Formula	Space group	System	Theory	HSE06 mean relative line width of the phonon modes at 300 K from the Peierls-Boltzmann equation [%]
Hf1 Ra1 Se3	Pnma	temperature: 300	Boltzmann equation in the hybrid HSE06	8.41